Calculated properties

r2SCAN gives ordered Hf₀.₅Zr₀.₅O₂ (I4₁/a) an atomization energy per atom with SOC of 7.56 eV/atom. r2SCAN gives RhTaO₄ (I4₁md) an atomization energy per atom with SOC of 6.21 eV/atom.